| Crystal | Symmetry | System | Functional | Result |
|---|---|---|---|---|
| Li3Zr2Ir3B | R3m | - | PBEsol | a 5.685 angstrom; c-axis length 13.26 angstrom |
| rhombohedral PbAl2SnO6 | R3, no. 146 | neutral vacancy on the Sn sublattice, supercell of 40 atoms | HSE06@PBE | calculated occupied-unoccupied gap 0.971 eV |